Calculated properties

RuAl (Pm-3m), Ti migration by the vacancy mechanism, on Al's site, paired with a vacancy of Al
functional: PBEsol on r²SCAN geometries
remark: not checked against measurements; activation energies built on it missed their lab check
migration barrier in all three dimensions: 3.33 eV
maximum saddle-point energy of the dopant-moving jumps, with the lowest dopant–vacancy pair as zero: 3.33 eV

a-InGaZnO4 cooled at a rate of 3 × 10¹² K/s, O atom (bonded to 3 In and 1 Zn; 3.43 Å from the defect) at interstitial H (charge -1; as a hydroxyl; nearest metals Zn at 2.5 Å, Ga at 2.7 Å, Ga at 2.8 Å, Zn at 2.8 Å and In at 2.9 Å)
functional: r2SCAN meta-GGA
remark: not checked against measurements; a learned potential made the glass; metals trap two of the electrons, and in HSE06 such forms are almost never as stable as charge +1; without the cell's charged background, about 0.2 eV higher per unit of positive charge; with the core hole its sign may differ
O 1s binding energy shift in the initial-state approximation, relative to the O mean in the pristine film: -0.01 eV
change in the atom's initial-state O 1s binding energy on introducing the defect: -0.29 eV

Si(100)-p(2×2) (clean, buckled dimers), C atom (bonded to O and 2 C, and to Si of the surface) of intact adsorbed acetylacetone (enol), coverage 0.85 per nm²
functional: r²SCAN ΔSCF on r²SCAN+rVV10 geometries
remark: not checked against measurements; at best metastable, as a reacted form is lower
ΔEb(C 1s) relative to the C site in an isolated Hacac molecule bonded to O and 2 C (non-H neighbors at 1.31, 1.38 and 1.49 Å): -2.23 eV
initial-state part of the C 1s shift (relative to C bonded to O and 2 C in gaseous Hacac, 1.31, 1.38 and 1.49 Å from its heavy neighbours): -0.09 eV
final-state (screening) part of the C 1s shift (relative to C bonded to O and 2 C in gaseous Hacac, 1.31, 1.38 and 1.49 Å from its heavy neighbours): -2.14 eV

hydrogenated amorphous silicon carbon nitride (SiCN:H) with 39 at.% H (model composition Si36N22C28H54), one NH3 molecule, at one cell's bottleneck, in a ring of 12 Si, 5 C and 7 N atoms, centred 1.38 Å from the nearest atom of the undisturbed glass, closest contact H to H 1.83 Å
functional: rev-vdW-DF2 on r²SCAN+rVV10 geometries
remark: not checked against measurements; the glass is a bond-switching model; a lower path may be missing
overall permeation barrier along the optimal minimum-energy path (MEP) through the glass, referenced to the isolated gas species: 1.29 eV
percolation barrier for diffusion through the glass, measured from the deepest site: 1.82 eV

short-circuited Pt(001)/PbTiO3(001)/Pt(001) capacitor with a tetragonal P4mm film, 21 cation planes thick, ending in PbO, fcc Pt strained to fit the film, abrupt single-domain model
functional: r²SCAN+rVV10
remark: not checked against measurements
lowest eigenvalue of the in-plane strain tensor of the electrode matched to the film (tension positive): -1.4 %
maximum principal strain of the electrode matched to the film (tensile positive): -1.4 %

amorphous Ga-Zn-O with Ga:Zn = 5:1, Ga atom (neighbours O at 1.86, 1.92, 1.92 and 1.94 Å; nearest metal Ga at 2.83 Å; 2.12 Å from the defect) at an O vacancy (charge +1; the missing O was bonded to 3 Ga and 1 Zn; nearest metals Ga at 1.7 Å, Ga at 2.1 Å, Ga at 2.1 Å, Zn at 2.7 Å and Ga at 3.5 Å)
functional: HSE06 on r²SCAN geometries
remark: a learned potential made the glass; this form is never the stable one in HSE06
Ns↑ − Ns↓ in the atom's PAW sphere: 0.012 electrons
p-orbital spin population in the atom's PAW sphere: 0.037 electrons
d spin density integrated over the atom's PAW sphere: 0.016 electrons

a-Al2O3 (7.2 OH/nm²), reaction O-H* + Hf(OtBu)4 → O-Hf(OtBu)3* + tBuOH (Hf(OtBu)4 = tetrakis(tert-butoxo)hafnium), 2.22 nm² cell, gas at 10 Pa
functional: transition-state theory on optB88-vdW//r²SCAN+rVV10
remark: r2SCAN+rVV10 missed its lab check on sticking probabilities; an approximate top, which may be no true saddle; includes a surface proton's move; one patch of a glass that a learned potential made; other bonds change too; the slab has a lower form
activation energy for reaction out of the adsorbed state from the Arrhenius equation at 250 °C: 0.21 eV
decadic logarithm of the rate coefficient in s⁻¹ for reaction out of the adsorbed state at 250 °C: 10.3

Ru(0001)-p(2×2)-O (θ = 1/4, hcp sites), C atom (bonded to 3 H and C) of intact adsorbed Si(nPr)Cl3, coverage 0.99 per nm²
functional: RPBE ΔSCF on r²SCAN+rVV10 geometries
remark: its lab check passed, but had no case like this; at best metastable, as a reacted form is lower
C 1s BE (vs. EF, one-point calibration to experiment): 284.24 eV

a-InGaZnO (In:Ga:Zn = 2:2:1), Ga atom (bonded to 4 O; 2.39 Å from the defect) at interstitial H (charge -1; as H on metal; nearest metals Ga at 1.6 Å, Ga at 2.4 Å, Zn at 2.5 Å, Zn at 3.0 Å and In at 3.5 Å)
functional: LAK on r²SCAN geometries
remark: such values missed their lab check; a learned potential made the glass; usually not the lowest form at this charge; includes a lasting rearrangement of the glass
C_Q(⁷¹Ga): 27.2 MHz

dissociation of adsorbed PH3 into adsorbed PH2 and H on Rh(111)
functional: optB88-vdW//rev-vdW-DF2
remark: the same calculation in rev-vdW-DF2 missed its lab check; the saddle is mainly another motion than the bond's breaking
activation energy from the adsorbed reactant: 0.14 eV
transition-state energy relative to the gas-phase reactant: -1.56 eV

clean Mo(110), surface Mo atom (bonded to 10 Mo, and to B of the adsorbate; level with the adsorbate-free surface's top heavy atom) beside the adsorbed product of the step BCl3 → BCl2* + Cl*, coverage 0.89 per nm²
functional: r²SCAN on r²SCAN+rVV10 geometries
remark: the product may have lower forms
ground-state Bader charge of Mo: 0.12 e
Bader atomic charge q(Mo) in the core-hole final state, hole charge counted: -0.36 e

S-for-Co substitution at the CSL interface of CoAl(110) and 3C-SiC(111) (Si-terminated), substituting on the most open Co site, one solute atom per 0.90 nm², matched at 8:11 surface cells, rotated by 12.4°, SiC strained by 3.1% and -3.3%
functional: r2SCAN meta-GGA
remark: not checked against measurements; an idealized interface, with no sites tried inside the SiC; the host has moments that may be an artifact; the interface was relaxed in a higher electronic state
solute segregation energy, referenced to a substitutional site in bulk CoAl (negative values favour segregation): -2.21 eV

polar orthorhombic (Pca21) HfO2 with Sr on 3.12% of the cation sites and compensating vacancies on 1.56% of the O sites, (111) film at -2% biaxial strain, one quasi-random Hf31SrO63 cell, lowest unconstrained path found for polarization reversal in 32 formula units
functional: HSE06 on r²SCAN+rVV10 geometries
calculated band-gap energy (at the transition state): 5.39 eV

an isolated pair of neutral Ti and Sn atoms, lowest electronic state found, relative to the separate atoms
functional: scalar-relativistic ωB97M-V
remark: not checked against measurements
interaction potential at an internuclear distance of 2 Å: 2.037 eV
interaction potential at an internuclear distance of 2.2 Å: 0.059 eV
interaction potential at an internuclear distance of 2.4 Å: -1.013 eV

gaseous PtCl4, name: platinum tetrachloride
functional: binary-encounter-Bethe (BEB) theory on Hartree-Fock orbitals with an ωB97M-V threshold
remark: not checked against measurements; Hartree-Fock's electronic state may differ from DFT's
electron-impact TICS at 100 eV: 15.9 Å²
electron-impact TICS at 200 eV: 12.7 Å²
electron-impact TICS at 500 eV: 7.46 Å²
electron-impact TICS at 1000 eV: 4.53 Å²

rock salt AlN with Zn on 16.7% of the cation sites and Hf on 16.7% of the cation sites, stress-free, one quasi-random Al32Zn8Hf8N48 cell
functional: r²SCAN+rVV10
cell volume normalised by the number of cation sites: 18.50 Å³